{"compound": "ordered HgS0.5Te0.5", "space_group": "#115", "method": "MACE-MPA-0 (machine-learned potential)", "average volume per atom [A^3/atom]": 32}
{"compound": "Sn6SSe2Te3", "space_group": "C2/m", "method": "LDA", "average volume per atom [A^3/atom]": 28}
{"compound": "ZnCo", "space_group": "#187", "system": "+0.75% biaxial strain in the (0001) plane", "method": "CHGNet 0.3.0 (machine-learned potential)", "strain energy per atom [meV per atom]": 0.947, "avg. in-plane stress (+ = tension) [GPa]": 1.671}
{"compound": "β-ZnPd", "space_group": "#123", "method": "MACE-MPA-0 (machine-learned potential)", "formation enthalpy [eV per atom]": -0.6}
{"compound": "Zn2MgO3", "space_group": "#44", "system": "-1% uniaxial strain along [010]", "method": "PET-MAD-S 1.6 (machine-learned potential)", "average volume per atom [A^3/atom]": 12}
{"compound": "MoS2", "system": "sheet, -1% uniaxial strain along a shortest lattice vector", "method": "r²SCAN", "electron affinity χ [eV]": 4.3}
{"compound": "Nb3Ag2S6Te", "space_group": "#38", "system": "+3% biaxial strain in the (001) plane", "method": "rSCAN", "computed energy gap [eV]": 0.0}
{"compound": "TeMoO6", "space_group": "P4mm", "method": "PBE+U", "average volume per atom [A^3/atom]": 14}